| Compound | Symmetry | Case | Functional | Electron affinity [eV] |
|---|---|---|---|---|
| Mg3MnH7 | P63/mmc | (11-20) surface, ending in half a plane of H over Mg3MnH3, from the bulk band edges | DFT (r2SCAN) | 2.30 |
| PNF2 | Cmc21 | (110) surface, ending in F over F and P, from the bulk band edges | r2SCAN+rVV10 | 1.39 |